DFT results

Task: estimate the r²SCAN+D3(BJ) result for a neutral missing niobium atom (site 2 of 3) in niobium carbide (Nb₅C₂) [P1̄] (C-rich limit, 28-atom supercell) (remark: doubtful: it includes the strain energy of another functional's geometry).
Answer: defect formation enthalpy ΔHf 3.60 eV

Q: What does vdW-DF2 give for a neutral missing gallium atom (site 1 of 2) in intermetallic Zn₂Ga₃Al₆ [R3̄m] (44-atom cell, chemical potentials of the pure elements) (remark: doubtful: it includes the strain energy of another functional's geometry)?
A: The defect formation enthalpy ΔHf is -0.86 eV.

Task: estimate the rVV10 result for neutral antisite ruthenium on the selenium sublattice (site 1 of 4) in tantalum ruthenium selenide (Ta₃RuSe₈) [Cm] (24-atom cell, chemical potentials of the pure elements) (remark: doubtful: it relaxed to a cell whose proportions differ from the given one's by over 8%).
Answer: defect formation enthalpy ΔHf 3.69 eV

Q: What does DFT-HSE06 give for neutral antisite indium on the arsenic sublattice (site 2 of 5) in ordered In₀.₂₅Al₀.₇₅As [P4̄m2] (32-atom cell, chemical potentials of the pure elements) (remark: doubtful: it includes the strain energy of another functional's geometry)?
A: The defect formation enthalpy ΔHf is 3.02 eV.

Q: What does rVV10 give for a neutral missing hafnium atom (next to 3 S and 3 Se) in VHf₂S₃Se₃ [P1] (36-atom cell, chemical potentials of the pure elements)?
A: The defect formation enthalpy ΔHf is 5.40 eV.

Q: What does DFT-PBEsol give for a neutral missing chlorine atom in magnesium silver chloride (MgAgCl₃) [R3̄] (40-atom cell, chemical potentials of the pure elements)?
A: The defect formation enthalpy ΔHf is 3.31 eV.

Task: estimate the OFR2 result for neutral antisite germanium on the palladium sublattice in PdGeTe [P2₁3] (24-atom cell, chemical potentials of the pure elements) (remark: doubtful: it includes the strain energy of another functional's geometry).
Answer: defect formation enthalpy ΔHf 1.29 eV

Task: estimate the SevenNet-0 (machine-learned potential) result for a neutral missing strontium atom in ordered Sr₀.₅Ca₀.₅Ga₂ [F4̄3m] (48-atom cell, chemical potentials of the pure elements).
Answer: defect formation enthalpy ΔHf 1.23 eV

Task: estimate the DFT-r2SCAN result for a neutral missing palladium atom (site 3 of 3) in intermetallic Pt₄Pd₅In₄ [P1̄] (26-atom cell, chemical potentials of the pure elements).
Answer: defect formation enthalpy ΔHf 1.05 eV

Q: What does DFT-r2SCAN give for neutral lithium at an interstitial site in Al₃N₂As [P3m1] (36-atom cell, chemical potentials of the pure elements)?
A: The defect formation enthalpy ΔHf is 0.37 eV.

Q: What does PBEsol+D3 give for a neutral missing phosphorus atom (site 4 of 4) in ordered Ga₁.₂₅Al₀.₇₅NP [Pm] (32-atom cell, chemical potentials of the pure elements) (remark: doubtful: it includes the strain energy of another functional's geometry)?
A: The defect formation enthalpy ΔHf is 1.68 eV.

Q: What does DFT-HSE06 give for a neutral Al vacancy (site 3 of 5) in ScAl5N6 [P3m1] (48-atom cell, from the pure elements)?
A: The defect formation enthalpy ΔHf is 9.35 eV.

Q: What does MACE-MPA-0 (machine-learned potential) give for neutral antisite copper on the cobalt sublattice in intermetallic Ru₂CoCu [P6̄m2] (36-atom cell, chemical potentials of the pure elements)?
A: The defect formation enthalpy ΔHf is 0.44 eV.

Task: estimate the DFT-r2SCAN result for a neutral missing aluminum atom (2-fold site) in intermetallic RuAl₅ [I4/mcm] (Ru-rich limit, 24-atom supercell).
Answer: defect formation enthalpy ΔHf 1.87 eV

Q: What does MACE-MPA-0 (machine-learned potential) give for a neutral Y vacancy in L12 YPd3 [Pm-3m] (32-atom cell, Pd-rich)?
A: The defect formation enthalpy ΔHf is 1.44 eV.

Q: What does DFT-r2SCAN give for neutral antisite gallium on the aluminum sublattice (site 5 of 5) in ordered Ga₀.₁₂₅Al₀.₈₇₅N [Amm2] (64-atom cell, chemical potentials of the pure elements)?
A: The defect formation enthalpy ΔHf is 2.46 eV.

Task: estimate the PET-OMat-S (machine-learned potential) result for a neutral missing germanium atom (next to 2 C and 2 Si) in ordered Ge₂.₅Si₄.₅C [Pmm2] (32-atom cell, chemical potentials of the pure elements).
Answer: defect formation enthalpy ΔHf 2.52 eV

Task: estimate the DFT-HSE06 result for a neutral missing magnesium atom (site 1 of 3) in intermetallic SrMg₆Al₂ [P4/mmm] (72-atom cell, chemical potentials of the pure elements) (remark: doubtful: it includes the strain energy of another functional's geometry).
Answer: defect formation enthalpy ΔHf 0.93 eV

Task: estimate the DFT-HSE06 result for neutral antisite nitrogen on the silicon sublattice in AlTi₄SiN₂ [P6̄m2] (32-atom cell, chemical potentials of the pure elements) (remark: doubtful: it includes the strain energy of another functional's geometry).
Answer: defect formation enthalpy ΔHf 1.24 eV

Task: estimate the DFT-PBEsol result for neutral antisite vanadium on the hafnium sublattice (next to 12 Fe, 1 Hf and 3 V) in intermetallic Hf₃VFe₈ [R3m] (36-atom cell, chemical potentials of the pure elements) (remark: doubtful).
Answer: defect formation enthalpy ΔHf 0.85 eV

Task: estimate the revTPSS result for a neutral missing tantalum atom (next to 8 Mo and 6 Ta) in intermetallic Ta₃Mo₅ [I4mm] (Mo-rich limit, 32-atom supercell) (remark: doubtful: it includes the strain energy of another functional's geometry).
Answer: defect formation enthalpy ΔHf 4.50 eV

Task: estimate the r²SCAN+rVV10 result for neutral oxygen at an interstitial site in ordered WS₁.₅Se₀.₅ [Imm2] (24-atom cell, chemical potentials of the pure elements).
Answer: defect formation enthalpy ΔHf -0.14 eV

Task: estimate the DFT-PBEsol result for a neutral missing nitrogen atom (site 1 of 4) in Hf₄CN₃ [C2/m] (48-atom cell, chemical potentials of the pure elements).
Answer: defect formation enthalpy ΔHf 3.38 eV

Task: estimate the DFT-r2SCAN result for neutral antisite molybdenum on the tungsten sublattice (next to 12 Co, 1 Mo and 3 W) in intermetallic NbW₂MoCo₈ [P3m1] (36-atom cell, chemical potentials of the pure elements).
Answer: defect formation enthalpy ΔHf 0.04 eV

Task: estimate the N12 result for a neutral missing cerium atom in cerium cobalt boride (CeCo₃B₂) [P6/mmm] (36-atom cell, chemical potentials of the pure elements) (remark: doubtful: it includes the strain energy of another functional's geometry).
Answer: defect formation enthalpy ΔHf 3.59 eV

Q: What does DFT-PBEsol give for a neutral Ni vacancy in Sc4NiCu3 [P4/mmm] (32-atom cell, from the pure elements)?
A: The defect formation enthalpy ΔHf is 1.47 eV.

Q: What does DFT-HSE06 give for a neutral selenium self-interstitial in ordered Cd₀.₅Zn₀.₅Se [I4̄2d] (32-atom cell, chemical potentials of the pure elements)?
A: The defect formation enthalpy ΔHf is 1.89 eV.

Q: What does BEEF-vdW give for a neutral platinum self-interstitial in intermetallic Mg₃Pt₃Al₂ [P6₃/mcm] (32-atom cell, chemical potentials of the pure elements)?
A: The defect formation enthalpy ΔHf is -0.07 eV.

Task: estimate the DFT (LDA) result for a neutral Ga-on-Al antisite (site 3 of 3) in GaAl5P6 [P-4m2] (48-atom cell, from the pure elements) (remark: doubtful: it includes the strain energy of another functional's geometry).
Answer: defect formation enthalpy ΔHf 0.40 eV

Task: estimate the DFT-PBEsol result for a neutral O vacancy (next to 3 Fe and 1 Zn) in MnZnFe4O8 [F-43m] (28-atom cell, from the pure elements).
Answer: defect formation enthalpy ΔHf 3.34 eV

Task: estimate the r²SCAN+rVV10 result for a neutral missing selenium atom (next to 3 V) in manganese vanadium selenide (MnVSe₃) [Pm] (30-atom cell, chemical potentials of the pure elements).
Answer: defect formation enthalpy ΔHf 2.16 eV

Task: estimate the DFT-r2SCAN result for neutral antisite aluminum on the silicon sublattice in lanthanum aluminum silicide (LaAl₂Si₂) [P3̄m1] (45-atom cell, chemical potentials of the pure elements).
Answer: defect formation enthalpy ΔHf 0.84 eV